Simulation summary

* Mg3P2 (P-3m1, no. 164): r2SCAN with independent particles and G0W0's gap, where absorption reaches 1 per μm (remark: by direct transitions alone, 1.01 eV above the indirect gap) photon energy at which the absorption coefficient reaches 1 μm⁻¹ 3.27 eV
* Os2B (P63/mmc, no. 194): DFT (r2SCAN) magnetic moment per atom 0.00 Bohr magnetons per atom